First-principles data

Calculations on gaseous TiClI3 with ωB97X-D3(BJ) yield an electric dipole moment of 0.54 D.

With ωB97M-V without VV10//ωB97X-D3(BJ), we obtain for gaseous SeH(tBu) (name: (tert-butyl)hydridoselenium) an electric dipole moment of 1.56 D.